Simulation summary

Formula & Symmetry & Case & Functional & Remark & Result \\
\hline
tetragonal Cu4MnS5 & I-4 & biaxial ε∥ = -2%, (001) plane & MACE-MPA-0 (machine-learned potential) & - & energy relative to the unstrained cell 2.288 meV/atom; mean in-plane stress, positive in tension -1.010 GPa \\
trigonal TiNb2Sr3O9 & P-3m1 & - & DFT-PBEsol & - & formation energy -3.06 eV per atom \\
triclinic C24H16F4I2N2 & P-1 & +2.4% strain along the [010] axis, no transverse cell relaxation & vdW-DF-cx & - & hole mass (harmonic mean over directions) 4.073 m_e \\
rhombohedral CuRuCa2O6 & R3 & using the Ca2RuAgO6 cell parameters & DFT-PBEsol & - & mean distance to the nearest neighbour 1.975 Å; mean distance from the Cu site to its 6 nearest neighbours 2.268 Å \\
PtSn2S6 & - & 2D form & DFT-HSE06 & - & calculated smallest direct gap 2.858 eV \\
orthorhombic Pd3Pt2CoMn2 & Amm2 & P = 20 GPa & DFT-r2SCAN & - & net magnetic moment 1.38 μB per atom \\
orthorhombic Cd2Mg2S2SeTe & Amm2 & - & DFT (LDA) & - & calculated band gap 0.93 eV \\
tetragonal InAu2Zr3 & P4/mmm & - & MS2 & - & density of states within about 0.2 eV of the Fermi level 0.852 states/eV per atom \\
tetragonal Pt4Nb3 & I4/mmm & - & SG4 & - & density of states within about 0.2 eV of the Fermi level 0.634 states/eV per atom \\
monoclinic Cu10RuCo & Cm & Imm2-type ordering & HSEsol & doubtful: it includes the strain energy of another functional's geometry & energy relative to the Cm order -8.072 meV/atom \\
triclinic selenium monosulfide (SeS) & P1 & biaxial ε∥ = +1%, (001) plane & HSE06+D3 & - & volume 29.6 Å³ per atom \\
monoclinic Sn3NbS5Se3 & Cm & - & DFT-r2SCAN & - & lattice constant a 12.91 Å; lattice constant b 7.592 Å; lattice constant c 7.395 Å; density 4.726 g/cm³; mean distance to the nearest neighbour 2.548 Å; β of the conventional cell 124.9 ° \\
trigonal NiPt2Mo3Si3 & P3m1 & - & DFT-HSE06 & - & elastic constant C33 297.6 GPa; elastic constant C44 52.26 GPa; Poisson's ratio (Hill average) 0.414; longitudinal speed of sound in a polycrystal 5.104 km/s; transverse speed of sound in a polycrystal 1.956 km/s; elastic Debye temperature 262.1 K \\
cubic Co4MgCa & F-43m & +1.5% [001] uniaxial strain & PET-OMat-S (machine-learned potential) & - & energy relative to the unstrained cell 0.657 meV/atom; uniaxial stress, positive in tension 0.960 GPa \\
trigonal Ge2HgS2Te & P-3m1 & P = 1.5 GPa & DFT-HSE06 & doubtful & calculated smallest direct gap 1.163 eV \\
Ca8Pd & Fm-3m & - & HISS & without LO-TO splitting & highest zone-center phonon frequency 194 cm⁻¹ \\